First-principles data

diffusion of the pair of substitutional Cl and a vacancy on Ni sites along the Σ9 (221)[1-10] symmetric tilt grain boundary in CsCl-type NiAl by PBEsol (remark: not checked against measurements; the defect's lowest form includes an antisite, and might come apart; a path might leave an antisite behind; a lower path may exist) → energy barrier to migration along [1-10] 2.33 eV, energy barrier to migration along [11-4] 2.92 eV, lowest-direction migration energy relative to bulk -0.46 eV, migration barrier in the easiest direction minus the bulk's, plus the segregation energy -1.87 eV
diffusion of the interstitial H along the coincidence interface of C54 TiSi2(001) with Ru(0001), matched at 1:3 surface cells, rotated by 29.9°, Ru strained by 2% and 1.4%, with a the shortest axis and c the longest by PBEsol (remark: the same calculation in r2SCAN missed its lab check; an idealized interface; the defect probably lies lower away from the interface) → energy barrier to migration along [110] 0.46 eV, in-plane diffusion barrier normal to [110] 0.46 eV, lowest-direction migration energy relative to bulk 0.02 eV, migration barrier in the easiest direction minus the bulk's, plus the segregation energy -0.08 eV
TaSi2 (P6222), Ga migration by the interstitial mechanism by optB86b-vdW on r²SCAN geometries (remark: not checked against measurements) → activation energy for migration in the [001] direction 0.62 eV, activation energy for migration in three dimensions 0.66 eV, solution energy at the highest saddle point, relative to bulk Ga 4.89 eV, energy cost of the true interstitial over the most stable form, where it replaces a host atom on its site 0.17 eV, migration barrier for purely interstitial diffusion, without occupying a host lattice site 1.48 eV
cubic RuTi (Pm-3m, cubic), vacancy-mediated migration of Ta, on Ti's site, paired with a vacancy of Ti by r2SCAN (remark: not checked against measurements; activation energies built on it missed their lab check) → activation energy for migration in three dimensions 3.46 eV, highest transition-state energy among the impurity hops, referenced to the ground-state impurity–vacancy complex 3.46 eV
hexagonal AlCTa2 (P63/mmc, hexagonal), Os hopping between interstitial positions by optB86b-vdW on r²SCAN geometries (remark: not checked against measurements) → migration barrier within the (001) plane 0.62 eV, upper bound on the migration barrier for three-dimensional diffusion 6.83 eV, solution energy at the highest saddle point, relative to bulk Os 2.31 eV
orthorhombic dinickel silicide (Pnma, orthorhombic), vacancy-mediated migration of Ge, on Ni's site, paired with a vacancy of Ni, axes b < a < c by PBEsol on r²SCAN geometries (remark: not checked against measurements; activation energies built on it missed their lab check) → activation energy for migration in the [010] direction 1.19 eV, upper bound on the migration barrier for three-dimensional diffusion 1.37 eV, highest transition-state energy among the impurity hops, referenced to the ground-state impurity–vacancy complex 1.19 eV
hexagonal niobium diboride (P6/mmm, hexagonal), Ni hopping between interstitial positions by r2SCAN (remark: not checked against measurements; the ideal crystal is unstable in this method) → migration barrier within the (001) plane 2.43 eV, activation energy for migration in three dimensions 2.62 eV, solution energy at the highest saddle point, relative to bulk Ni 6.97 eV, energy cost of the true interstitial over the most stable form, where it replaces a host atom on its site 2.21 eV, migration barrier for purely interstitial diffusion, without occupying a host lattice site 0.22 eV
cubic trimolybdenum silicide (Pm-3n, cubic), Cd hopping between interstitial positions by optB86b-vdW on r²SCAN geometries (remark: not checked against measurements; a lower path may be missing) → activation energy for migration in three dimensions 1.99 eV, solution energy at the highest saddle point, relative to bulk Cd 9.87 eV
W (Pm-3n), Fe migration by the interstitial mechanism by r2SCAN (remark: not checked against measurements; activation energies built on it missed their lab check) → activation energy for migration in three dimensions 0.78 eV
orthorhombic iridium monosilicide (Pnma, orthorhombic), vacancy-mediated migration of Mo, on Ir's site, paired with a vacancy of Ir, axes b < a < c by optB86b-vdW on r²SCAN geometries (remark: not checked against measurements; an upper bound; activation energies built on it missed their lab check) → activation energy for migration in the [010] direction 2.70 eV, upper bound on the migration barrier within the (100) plane 2.84 eV, upper bound on the migration barrier for three-dimensional diffusion 3.07 eV, highest transition-state energy among the impurity hops, referenced to the ground-state impurity–vacancy complex 2.70 eV
Ti2AlC (P63/mmc), Sb migration by the interstitial mechanism by PBEsol on r²SCAN geometries (remark: not checked against measurements) → migration barrier within the (001) plane 1.38 eV, upper bound on the migration barrier for three-dimensional diffusion 9.17 eV, solution energy at the highest saddle point, relative to bulk Sb 1.28 eV
hexagonal rhenium (P63/mmc, hexagonal), vacancy-mediated migration of vanadium, on Re's site, paired with a vacancy of Re by RPBE on r²SCAN geometries (remark: not checked against measurements) → activation energy for migration in three dimensions 1.43 eV, highest transition-state energy among the impurity hops, referenced to the ground-state impurity–vacancy complex 0.58 eV, vacancy–solute binding energy, positive for attraction 0.11 eV
vacant Si site on the Si-terminated (101) facet of LaSi2 (structure type ThSi2), ideal cut by r2SCAN (remark: this method missed its lab check on pure metals' adatoms; its lowest form is 2 × Si vacancy plus Si adatom; a lower path may exist; a lower form of the defect may exist; may not be converged with the cell's size; uses lower magnetic states in which it wasn't relaxed; another, rearranged cut of this plane is lower; this ideal face wouldn't be stable in equilibrium) → Em (⊥ [010]) 2.13 eV, energy of the saddle point for diffusion perpendicular to [010] with respect to the unreconstructed defect 2.11 eV
diffusion of the Si self-interstitial along the coincidence interface of C54 TiSi2(001) with N-terminated wurtzite AlN(000-1), matched at 4:9 surface cells, rotated by 0.1°, AlN strained by 2.5% and 1.9%, with a the shortest axis and c the longest by PBEsol (remark: the same calculation in r2SCAN missed its lab check; an idealized interface) → energy barrier to migration along [110] 1.56 eV, in-plane diffusion barrier normal to [110] 1.56 eV, lowest-direction migration energy relative to bulk 1.46 eV, migration barrier in the easiest direction minus the bulk's, plus the segregation energy -1.43 eV
hexagonal zirconium (P63/mmc, hexagonal), Fe hopping between interstitial positions by r2SCAN (remark: not checked against measurements; activation energies built on it missed their lab check) → activation energy for migration in the [001] direction 0.27 eV, activation energy for migration in three dimensions 0.36 eV
trigonal ditungsten carbide (P-31m, trigonal), Mn hopping between interstitial positions by RPBE on r²SCAN geometries (remark: not checked against measurements; a lower path may be missing) → migration barrier within the (001) plane 1.00 eV, upper bound on the migration barrier for three-dimensional diffusion 1.12 eV, solution energy at the highest saddle point, relative to bulk Mn 4.83 eV
diffusion of the pair of substitutional Mo and a vacancy on Ti sites along the (131) twin boundary in C54 TiSi2, with a the shortest axis and c the longest by r2SCAN (remark: not checked against measurements; a path might leave an antisite behind; may depend on the cell's width; a lower path may exist) → in-plane diffusion barrier normal to [10-1] 5.03 eV, lowest-direction migration energy relative to bulk -0.60 eV, migration barrier in the easiest direction minus the bulk's, plus the segregation energy -1.71 eV
cubic hafnium nitride (Fm-3m, cubic), Rh hopping between interstitial positions by optB86b-vdW on r²SCAN geometries (remark: not checked against measurements) → activation energy for migration in three dimensions 0.83 eV, solution energy at the highest saddle point, relative to bulk Rh 9.12 eV, energy cost of the true interstitial over the most stable form, where it replaces a host atom on its site 0.58 eV, migration barrier for purely interstitial diffusion, without occupying a host lattice site 0.25 eV
diffusion of a vacant O site along the (120) twin boundary in HfO2 of monoclinic structure, charge +2 by PBEsol (remark: the same calculation in r2SCAN missed its lab check; no finite-size charge correction) → energy barrier to migration along [001] 0.82 eV, in-plane diffusion barrier normal to [001] 1.04 eV, lowest-direction migration energy relative to bulk 0.05 eV
diffusion of the interstitial O along the Σ3 (112)[1-10] symmetric tilt grain boundary in fluorite CoSi2 by RPBE (remark: not checked against measurements) → energy barrier to migration along [1-10] 0.68 eV, energy barrier to migration along [11-1] 1.88 eV, lowest-direction migration energy relative to bulk -0.20 eV, migration barrier in the easiest direction minus the bulk's, plus the segregation energy -1.50 eV
WSi2 (I4/mmm), K migration by the vacancy mechanism, on Si's site, paired with a vacancy of Si by RPBE on r²SCAN geometries (remark: not checked against measurements; activation energies built on it missed their lab check) → migration barrier within the (001) plane 1.42 eV, upper bound on the migration barrier for three-dimensional diffusion 2.21 eV, highest transition-state energy among the impurity hops, referenced to the ground-state impurity–vacancy complex 0.34 eV
cubic zirconium nitride (Fm-3m, cubic), vacancy-mediated migration of Ge, on N's site, paired with a vacancy of N by RPBE on r²SCAN geometries (remark: not checked against measurements; activation energies built on it missed their lab check) → activation energy for migration in three dimensions 3.19 eV, highest transition-state energy among the impurity hops, referenced to the ground-state impurity–vacancy complex 3.19 eV
diffusion of the pair of substitutional P and a vacancy on Si sites along the (011) twin boundary in MnP-type NiSi by RPBE (remark: not checked against measurements) → energy barrier to migration along [100] 1.41 eV, energy barrier to migration along [01-1] 1.41 eV, lowest-direction migration energy relative to bulk 0.03 eV, migration barrier in the easiest direction minus the bulk's, plus the segregation energy -0.23 eV
hexagonal tungsten carbide (P-6m2, hexagonal), vacancy-mediated migration of Os, on W's site, paired with a vacancy of W by RPBE on r²SCAN geometries (remark: not checked against measurements; activation energies built on it missed their lab check) → activation energy for migration in the [001] direction 4.15 eV, upper bound on the migration barrier for three-dimensional diffusion 4.53 eV, highest transition-state energy among the impurity hops, referenced to the ground-state impurity–vacancy complex 2.83 eV
tetragonal CNTi2 (I41/amd, tetragonal), Ir hopping between interstitial positions, an ordered alloy by r2SCAN (remark: not checked against measurements) → activation energy for migration in the [100] direction 0.67 eV, activation energy for migration in three dimensions 1.10 eV, solution energy at the highest saddle point, relative to bulk Ir 10.32 eV
V2N (P-31m), Mo migration by the interstitial mechanism by HSE06 on r²SCAN geometries (remark: not checked against measurements; a hybrid on so coarse a k-mesh is unreliable in a metal) → migration barrier within the (001) plane 1.33 eV
cubic nickel disilicide (Fm-3m, cubic), Be hopping between interstitial positions by r2SCAN (remark: not checked against measurements) → activation energy for migration in three dimensions 0.80 eV, solution energy at the highest saddle point, relative to bulk Be 3.68 eV
missing silicon atom on the C11b MoSi2(110) surface terminated by both molybdenum and silicon, ideal cut by RPBE (remark: the same calculation in r2SCAN missed its lab check on pure metals' adatoms; this ideal face wouldn't be stable in equilibrium) → migration energy barrier in the [-110] direction 0.54 eV, Em (⊥ [-110]) 0.56 eV
α-quartz GeO2 (P3121), Ga migration by the interstitial mechanism, path: the lowest for long-range travel along one line, charge +3 by PBEsol (remark: not checked against measurements) → migration barrier 0.35 eV
hexagonal vanadium aluminum carbide (P63/mmc, hexagonal), Be hopping between interstitial positions by optB86b-vdW on r²SCAN geometries (remark: not checked against measurements) → migration barrier within the (001) plane 0.96 eV, upper bound on the migration barrier for three-dimensional diffusion 3.40 eV, solution energy at the highest saddle point, relative to bulk Be 2.77 eV
θ-Al2O3 (C2/m), Mo migration by the interstitial mechanism, path: the lowest for long-range travel along one line, charge +2 by r2SCAN (remark: not checked against measurements) → migration barrier 0.84 eV
cubic hafnium carbide (Fm-3m, cubic), vacancy-mediated migration of Ca, on Hf's site, paired with a vacancy of Hf by PBEsol on r²SCAN geometries (remark: not checked against measurements; an upper bound; a lower path may be missing; activation energies built on it missed their lab check) → activation energy for migration in three dimensions 5.12 eV, highest transition-state energy among the impurity hops, referenced to the ground-state impurity–vacancy complex 4.34 eV